Within r2SCAN+rVV10, the band of the Ge-Si stretch of SiH3 bonded to Ge (mixed with the motion of the slab's own bonds; one mode per cell) at the reacting site after the step SiH4(g) → SiH3* + H* (at the two atoms of one dimer (bare Si and bare Ge)) on otherwise H-passivated Si(001)-(2×1) surface (cell covering 2.4 square nanometres) (remark: not checked against measurements; this method's intensities are noisy on Si and Ge, and weak ones by twofold or more; the product may have lower forms) is found to have an IR band intensity per simulation cell (electric field along the surface normal) of 0.0 km/mol.